Computed values

According to PBEsol on r2SCAN+rVV10 geometries, an unsupported (011) nanosheet comprising 12 cationic layers of orthorhombic Pca21-ZrO2 (polar axis along c, clean surfaces) (remark: not checked against measurements; it may have no barrier to the lower form; only metastable) has an E_vac at the face with positive polarisation charge referenced to E_vac at the face with negative polarisation charge of -2.06 eV.

At the HSE06 on r2SCAN+rVV10 geometries level, an unsupported (101) nanosheet comprising 4 cationic layers of orthorhombic Pca21-HfO2 (polar axis along c, clean surfaces) (remark: not checked against measurements; it may have no barrier to the lower form; only metastable) shows an E_vac at the face with positive polarisation charge referenced to E_vac at the face with negative polarisation charge of -1.20 eV.

At the HSE06 on r2SCAN+rVV10 geometries level, a free-standing (011) film of 8 cation layers cut from polar orthorhombic (Pca21) Hf0.5Zr0.5O2 (polar axis c, Hf and Zr in alternate planes, at +1.5% biaxial strain, bare) (remark: not checked against measurements; it may have no barrier to the lower form; only metastable) shows an E_vac at the face with positive polarisation charge referenced to E_vac at the face with negative polarisation charge of -1.79 eV.